Formula	Symmetry	Method	Remark	Energy of mixing ΔE_mix (reference states: ZrTiAs2Te2 and ZrTiAs2Se2, both in space group Imm2) [meV/atom]
TiZrAs2TeSe	Imm2	LDA	doubtful: it includes the strain energy of another functional's geometry	27.70